Formula; Case; Theory; Remark; Average N-Si back-bond ICOHP before surface modification (bonds that stay intact, surface N that receives 1 added H) [eV]; Post-modification mean ICOHP of surviving back bonds to Si at surface N bonded to 1 added H [eV]
reconstruction of the clean β-phase Si₃N₄ (0001) face, decorated with 9.3 hydrogen adatoms per nm²; 1.50 nm² cell; r²SCAN+rVV10; "a rebuilt layer, which a real surface needn't reach; from a provisional projection"; -8.03; -8.35